Calculated properties

one H2 molecule on free-standing graphene with a trivacancy by HSE06-D3(BJ) on r2SCAN+rVV10 geometries (remark: r2SCAN+rVV10 missed its lab check on the few such cases measured; bonds of the sheet break open; one such state, which may not be the lowest) → E(dissociated, chemisorbed) − E(free gas + sheet) -3.61 eV
one CO molecule on free-standing monolayer h-BN with a pyrene-shaped 16-atom pore (four fused rings) whose 10 edge atoms are each terminated by one H, the relaxed defect's two sides differ, and one is called the upper by RPBE-D3(0) on r2SCAN+rVV10 geometries (remark: r2SCAN+rVV10 missed its lab check on the few such cases measured; partly strain, at r2SCAN+rVV10's lattice constant; only a gas that has settled in a well meets a barrier) → permeation TS energy (gas-phase reference) -0.225 eV
single Ne atom on free-standing single-layer 1H-MoSe$_2$ with a monovacancy in the upper Se plane by RPBE-D3(0) on r2SCAN+rVV10 geometries (remark: r2SCAN+rVV10 missed its lab check on the few such cases measured; bonds of the sheet break open; new bonds form within the sheet; partly strain, at r2SCAN+rVV10's lattice constant) → permeation TS energy (gas-phase reference) 6.80 eV, upper-side well-to-transition-state barrier for passage through the sheet 6.86 eV, energy barrier from the in-pore well to the highest point of the permeation path 4.25 eV
one Ar atom on free-standing graphene with a divacancy rebuilt as three pentagons and three heptagons by HSE06-D3(BJ) on r2SCAN+rVV10 geometries (remark: r2SCAN+rVV10 missed its lab check on the few such cases measured; bonds of the sheet break open; the path crosses beside the opening; partly strain, at r2SCAN+rVV10's lattice constant) → permeation TS energy (gas-phase reference) 20.99 eV, activation barrier E$_a$ for the physisorbed species to penetrate the sheet 21.08 eV
isolated H$_2$ molecule on a perfect, unsupported 1H-MoS$_2$ monolayer by HSE06-D3(BJ) on r2SCAN+rVV10 geometries (remark: r2SCAN+rVV10 missed its lab check on the few such cases measured; the gas bonds to the opening on its way, and may stay there; the molecule splits and forms again on the way; partly strain, at r2SCAN+rVV10's lattice constant) → permeation TS energy (gas-phase reference) 4.06 eV